DFT results

Crystal  Symmetry  System  Functional  Calculated gap between filled and empty levels [eV]
beta-cristobalite SiO₂  I-42d  Fe dopant on a Si site, 1 in 8  r²SCAN+rVV10  1.052
Al₂Ga₃InAs₆  P1  neutral interstitial As, 24-atom cell  HSE06  0.000
In2Ga2PAs3  Pm  Sb substituting for P, 1 in 4  LDA  0.049
LiNbO3-type MgTiO3  R3c  Ir substituting for Ti, 25% Ir  TASK  0.212